{"compound": "orthorhombic cesium copper hafnium selenide CsCuHfSe3", "space_group": "Cmcm, #63", "method": "r²SCAN+rVV10", "volume per atom [Å3/atom]": 26}
{"compound": "tetragonal Hf2 Mg1 N2 O1", "space_group": "P4/nmm, #129", "method": "r²SCAN", "heat of formation [eV/atom]": -2.2}
{"compound": "Ta3OsSi3", "space_group": "Cmcm", "method": "r²SCAN", "heat of formation [eV/atom]": -0.5}
{"compound": "orthorhombic Ge1 S1 Se1", "space_group": "I2_12_12_1, #24", "method": "r²SCAN+rVV10", "volumetric mass density [g/cc]": 4.03, "formation energy with respect to competing phases [meV per atom]": 4, "cohesive energy Ec [eV/atom]": 3.63, "experiment": "Ge1 S1 Se1 (α): density 4 g/cm³"}
{"compound": "NdMgSi2", "space_group": "I41/amd", "method": "r²SCAN", "volumetric mass density [g/cc]": 4.48, "formation energy with respect to competing phases [meV per atom]": -23, "Fermi-level density of states [per eV per atom]": 0.24}
{"compound": "cubic perovskite BaNbO3", "space_group": "Pm-3m, #221", "system": "double counting: following, kelvin: 600", "method": "r²SCAN+DMFT at 600 K, paramagnetic", "energy gap from paramagnetic DMFT [eV]": 0.0, "DMFT mass enhancement": 1.26}
{"compound": "tetragonal intermetallic Sc5RhPd3Cu", "space_group": "P4/nmm, #129", "method": "r²SCAN", "heat of formation [eV/atom]": -0.8}
{"compound": "Sr3Cd2As2Se2", "space_group": "R-3m", "method": "HSE", "theoretical direct gap Eg^dir [eV]": 1.61}